Simulation summary

Crystal	Symmetry	System	Theory	Remark	Surface energy [J/m2]	experimental value
ZrSn2O6	P-31m	(10-11) surface	DFT (r2SCAN)	-	1.20	-
α-Al2O3(11-23)	-	-	DFT (r2SCAN)	-	2.16	Al2O3 (R-3c): mean surface energy = 1 J/m² (from equilibrium with liquid nickel, sessile drop)
PdS2Cl6	P-1	(011) surface	r²SCAN+rVV10	-	0.16	-
Sc2Fe3Si(10-13)	P63/mmc	-	DFT (r2SCAN)	-	2.07	-
ordered Ta0.3Nb0.7(20-1)	C2/m	-	DFT (r2SCAN)	-	2.32	-
Mg3MnSe4	P-43m	(221) surface	r²SCAN+rVV10	may be polar	0.84	-
Sr4Nb5O15(40-1)	C2/m	-	DFT (r2SCAN)	-	1.19	-
ordered Hf0.5Ti0.5N(001)	P4/mmm	-	DFT (r2SCAN)	-	1.63	-
Mn6Co5Ge(0001)	P3m1	-	DFT (r2SCAN)	-	1.91	-
NaMgBO3(11-2)	C2/c	-	r²SCAN+rVV10	-	1.27	-
CuScAs2O7(001)	C2	-	DFT (r2SCAN)	-	0.45	-
ScPdGa(210)	Pnma	-	DFT (r2SCAN)	-	1.35	-